Compound & Space group & Theory & E$_f$ [eV per atom] \\
\hline
Tm5Ir4Ge10 & P4/mbm & r2SCAN & -0.8 \\
TiYSbO$_6$ & P312 & r2SCAN & -2.8 \\
Ga$_3$Co$_5$ & Cmmm & r2SCAN & -0.1 \\
Zr$_7$Ca$_2$O$_{16}$ & R$\bar{3}$ & r2SCAN & -3.7 \\
Ti$_4$Ca$_4$O$_{11}$ & Pm & r2SCAN & -3.3 \\
CaFe2Si4O12 & C2 & r2SCAN+U & -2.8 \\
PdSiSe$_3$ & C2/m & r2SCAN & -0.5 \\
MoHfC$_2$ & R3m & r2SCAN & -0.5 \\
OsAsSe & P2$_1$/c & r2SCAN & -0.3 \\
Ho$_{12}$Si$_5$S$_{28}$ & P1 & HSE06 & -1.8 \\
BeGeAs2 & I-42d & HSE06 & -0.2 \\
Cu$_{10}$BaP$_4$ & C2/m & PBEsol & -0.3 \\